Simulation summary

a shorted capacitor of polar (Pca21) HfO2 (001) between N-ended WN(0001) electrodes, 8 cation planes thick, NiAs-type WN strained to fit the film, abrupt single-domain model, polarization counted from cubic fluorite | r2SCAN+rVV10 (remark: this method missed its lab check; the electrode is strained by up to 6.7%; an electrode reconstructed; includes any change in the interface's bonding) | change in the electron barrier on polarization switching (pointing away from the electrode minus toward it): -2.56 eV | change in the electron barrier on polarization switching (pointing away from the electrode minus toward it, scaled to a thick film): -1.54 eV | effective screening length: -0.124 Å
ferroelectric o-phase (Pca21) Hf0.5Zr0.5O2 (001) layer between two grounded Ti-terminated TiN (111) contacts, cation-ordered monodomain film of 6 cation layers, rocksalt TiN electrodes strained to the film lattice, sharp interfaces, P relative to cubic fluorite | LDA on r2SCAN+rVV10 geometries (remark: the same calculation in r2SCAN+rVV10 missed its lab check; the film is so thin that its interfaces distort its middle; includes any change in the interface's bonding) | change in the electron barrier on polarization switching (pointing away from the electrode minus toward it): 0.29 eV
a shorted capacitor of polar (Pca21) Hf0.5Zr0.5O2 (001) between Mo(110) electrodes, 8 cation planes thick, ordered alloy, bcc Mo strained to fit the film, abrupt single-domain model, polarization counted from cubic fluorite, with Al in place of all the outermost cations and 1/2 O removed for each outermost cation at its top interface, at the top electrode | RPBE on r2SCAN+rVV10 geometries (remark: the same calculation in r2SCAN+rVV10 missed its lab check; includes any change in the interface's bonding) | change in the electron barrier on polarization switching (pointing away from the electrode minus toward it): 1.64 eV
WN(0001)/w-GaN(0001)/WN(0001) junction in short circuit with W termination of both electrodes, 8 cation planes thick, NiAs-type WN strained to fit the film, single domain | RPBE on r2SCAN+rVV10 geometries (remark: the same calculation in r2SCAN+rVV10 missed its lab check; an interface reacted; carriers spilled into the film in r2SCAN+rVV10, so barriers and fields reflect a pinned band edge, not the interface; includes any change in the interface's bonding) | change in the electron barrier on polarization switching (pointing away from the electrode minus toward it): -0.56 eV
parallel-plate capacitor of wurtzite-type Al0.67Sc0.33N(0001) with both Pt(111) plates grounded, 8 cation planes thick, ordered alloy with zigzag chains of the rarer cation, fcc Pt strained to fit the film, abrupt single-domain model, with 1/3 H added for each outermost cation at its top interface, at the bottom electrode | spin-polarized r2SCAN+rVV10 on geometries relaxed without spin (remark: the same calculation in r2SCAN+rVV10 missed its lab check; includes any change in the interface's bonding) | change in the electron barrier on polarization switching (pointing away from the electrode minus toward it): -0.29 eV
shorted FeCAP made of (111)-oriented Pca21 Hf0.5Zr0.5O2 and Ru(0001) electrodes, 6 cation planes thick, ordered alloy, hcp Ru strained to fit the film, abrupt single-domain model, polarization counted from cubic fluorite, with 1/2 O added for each outermost cation at its top interface, at the top electrode | RPBE on r2SCAN+rVV10 geometries (remark: the same calculation in r2SCAN+rVV10 missed its lab check; includes any change in the interface's bonding) | change in the electron barrier on polarization switching (pointing away from the electrode minus toward it): -0.12 eV
shorted FeCAP made of (001)-oriented Pca21 ZrO2 and Ta(110) electrodes, 8 cation monolayers, bcc tantalum epitaxially strained to the film, atomically sharp interfaces, single domain, P measured from cubic fluorite | LDA on r2SCAN+rVV10 geometries (remark: the same calculation in r2SCAN+rVV10 missed its lab check; includes any change in the interface's bonding) | change in the electron barrier on polarization switching (pointing away from the electrode minus toward it): -0.16 eV
MFM capacitor at 0 V (ferroelectric: tetragonal P4mm PbTiO3 (001), both electrodes: Pt (001)), 17 cation planes thick, ending in TiO2, fcc Pt strained to fit the film, abrupt single-domain model, with Sn in place of all the outermost cations at its top interface, at the bottom electrode | spin-polarized r2SCAN+rVV10 on geometries relaxed without spin (remark: the same calculation in r2SCAN+rVV10 missed its lab check; carriers spilled into the film in r2SCAN+rVV10, so barriers and fields reflect a pinned band edge, not the interface; includes any change in the interface's bonding) | change in the electron barrier on polarization switching (pointing away from the electrode minus toward it): 0.71 eV